DFT results

Calculations on decomposition of adsorbed CH3C to adsorbed CH3 and adsorbed atomic carbon on Si/Ti-terminated Ti5Si3(0001) with rev-vdW-DF2 (remark: not checked against measurements; the program warned about an electronic state; an adsorbed atom has sunk below the surface) yield a reaction energy (each species adsorbed separately) of -2.87 eV.
With r2SCAN+rVV10//rev-vdW-DF2, we obtain for the splitting of an adsorbed H2 molecule into 2 H adatoms on O-precovered Mo(321), O coverage 10.8 nm⁻² (1.11 nm² cell) (remark: not checked against measurements) a reaction energy (each species adsorbed separately) of -1.11 eV.
Calculations on the reaction Al(hfac)(CH3)* → Al(hfac)* + CH3* on Rh(100) (hfac: hexafluoroacetylacetonate) with r2SCAN+rVV10//rev-vdW-DF2 (remark: this method puts whole depositions too far uphill) yield a reaction energy (each species adsorbed separately) of 0.36 eV.
With HSE06-D3(BJ)//r2SCAN+rVV10, we obtain for the etch step (*Ge)GeH3 + *Ge-H → *Ge + *Ge + GeH4(g) (GeH4 leaving, with a neighbour's H; once the site has reacted with 2 H2) on dimerized Si0.5Ge0.5(100)-(2×1) with all dimer atoms singly capped by hydrogen (1.22 nm² cell) (remark: not checked against measurements; may include the relief of strain in an etched pit; one random arrangement of the alloy) a reaction energy (to the adsorbed products, before desorption) of 1.23 eV.
With r2SCAN+rVV10, we obtain for the reaction Ti-O + HCl → Ti-Cl + H-O of one molecule with one Ti-O bond in amorphous SrTiO3 (mean over 3 typical bonds) (remark: this method missed its lab check on reaction energies; a learned potential made the glass; the search is unsure in glasses with a metal; at some sites the attacked bond doesn't fully break; at some sites it includes a lasting rearrangement of the glass) a reaction energy (from the free gas and the empty glass, negative if favourable) of 0.04 eV.
With optB88-vdW//rev-vdW-DF2, we obtain for the reaction CH3NH2* → CH3NH* + H* on Si-terminated Mo5Si3(110) (remark: not checked against measurements) a reaction energy (each species adsorbed separately) of -0.90 eV.
Calculations on the reaction Hf(CH3O)(MeCp)(CH3)* → Hf(CH3O)(MeCp)* + CH3* on Hf/N-terminated HfN(100) with rev-vdW-DF2 (remark: this method puts whole depositions too far uphill) yield a reaction energy (each species adsorbed separately) of 0.23 eV.
Calculations on the loss of one H atom from adsorbed CH2CHCHC to the Ir(100) surface, leaving CHCHCHC* and H* with optB88-vdW//rev-vdW-DF2 (remark: not checked against measurements) yield a reaction energy (each species adsorbed separately) of -0.33 eV.